Calculated properties

With r2SCAN+rVV10, we obtain for Ga4AlSb2As3 in Imm2 (remark: doubtful: it includes the strain energy of another functional's geometry) a formation energy of -0.33 eV/atom. With PBEsol, we obtain for Cd4SeSPo2 in #40 a formation energy of -0.36 eV/atom. With PET-OMat-S (machine-learned potential), we obtain for FePdSrAs2 in #22 a formation energy of -0.58 eV/atom. Calculations on Ti5Co6Cu in Immm with vdW-DF-C09 (remark: doubtful: it includes the strain energy of another functional's geometry) yield a formation energy of -0.40 eV/atom. With r2SCAN, we obtain for Al2BN2Sb in #156 (remark: doubtful: it includes the strain energy of another functional's geometry) a formation energy of -0.56 eV/atom. With RPA@r2SCAN, we obtain for Ta2Mo3C2N3 in P3m1 a formation energy of -0.58 eV/atom. Calculations on Al4Pd5Hf in #123 with r2SCAN+SOC yield a formation energy of -0.84 eV/atom. Calculations on Ni7Zr in #187 with PBEsol yield a formation energy of -0.16 eV/atom. With r2SCAN+D3(BJ), we obtain for Al3P2As in #156 (remark: doubtful: it includes the strain energy of another functional's geometry) a formation energy of -0.68 eV/atom. Calculations on AgCu in P21/m with TM (remark: doubtful: it includes the strain energy of another functional's geometry) yield a formation energy of 0.10 eV/atom. With HSE06, we obtain for T′-lanthanum cuprate in #139 (remark: doubtful: it includes the strain energy of another functional's geometry) a formation energy of -2.66 eV/atom. Calculations on AgYBaSe3 in #63 with MACE-MPA-0 (machine-learned potential) yield a formation energy of -1.56 eV/atom.